DFT results

1. orthorhombic PbFe2O4 in Ama2: HSE06 calculated energy gap 4.06 eV
2. monoclinic beryllium fluoride in C2/c: r2SCAN0 calculated energy gap 11.79 eV
3. triclinic Ca3YAlTi3O12 in P1: B3LYP calculated energy gap 4.51 eV
4. γ-germanium nitride in Fd-3m: HSE06 calculated energy gap 3.44 eV
5. Cu2RuO5 in P2/m: HSE06 calculated energy gap 0.00 eV
6. orthorhombic Ca3AsP in Ibca: HSE06 calculated energy gap 2.31 eV
7. WC-type tantalum nitride, no spin: r2SCAN calculated energy gap 0.00 eV [experiment: TaN (ε, hexagonal B35): band gap 0 eV (a metal, no gap)]
8. monoclinic Rb2PdCr2Te4 in Pm: HSE06 calculated energy gap 0.00 eV
9. KCuNiF6 in F-43m: HSE06 calculated energy gap 2.16 eV
10. tetragonal YMnO4 in I4_1/amd: HSE06 calculated energy gap 3.11 eV
11. orthorhombic Ta2MnB4 in Immm: r2SCAN calculated energy gap 0.00 eV
12. trigonal Ga4Si in P3m1: r2SCAN calculated energy gap 0.00 eV
13. MgTiNb2 in P4/nmm, no spin: r2SCAN calculated energy gap 0.00 eV
14. orthorhombic CuRuO3 in Imm2: r2SCAN calculated energy gap 0.00 eV
15. orthorhombic RhVS4 in Pca2_1: r2SCAN+rVV10 calculated energy gap 0.00 eV
16. hexagonal NaZnBi in P6_3mc: r2SCAN+rVV10 calculated energy gap 0.00 eV
17. In27As24S4 in R3: r2SCAN+rVV10 calculated energy gap 0.00 eV
18. FeSe in P4/nmm: r2SCAN calculated energy gap 0.71 eV
19. monoclinic Y8MnFe4Sc2GaO24 in Cc: HSE06 calculated energy gap 2.74 eV
20. Y3N in P3m1: r2SCAN calculated energy gap 0.00 eV
21. Ta2VN5 in Pnma: r2SCAN calculated energy gap 1.29 eV
22. orthorhombic Y2PtAs2 in Ibam: r2SCAN calculated energy gap 0.00 eV
23. LiAl(SeO4)2 in P-4: HSE06 calculated energy gap 6.12 eV
24. cubic Nb4SiS8 in F-43m: HSE06 calculated energy gap 0.00 eV